At the HSE06-D3(BJ)//r²SCAN+rVV10 level, the etch step (*O)2(*SiCl)SiCl + HCl(g) → (*O)(*SiCl)SiCl2 + *OH (HCl breaking the Si-O back bond; O inserted in two of its back bonds) on Cl-terminated Si(100)-(2×1) (one Cl per dimer atom) (periodic slab with a lateral area of 1.18 nm²) (remark: its k-points omit Γ, so the gap may be too wide) shows a computed gap between the highest occupied and lowest unoccupied levels of the thin slab before reaction, including surface states of 2.07 eV, an E_HOMO − E_vac of the slab before reaction of -6.54 eV, a pre-reaction lowest unoccupied energy level of the slab with respect to vacuum of -4.48 eV and a computed bandgap of the thin slab with surface states in the adsorbed-product configuration of 2.11 eV.